First-principles data

1. amorphous InGaZnO4 (cooled at 270 K/ps), In atom (bonded to 6 O at 2.08 to 2.40 Å), defect-free, quenched sample 6: DFT (r2SCAN) (remark: such values missed their lab check, which had only other elements; a learned potential made the glass; the sign means little, as η is near 1) quadrupole coupling C_Q of ¹¹⁵In 188 MHz, field-gradient asymmetry η 0.95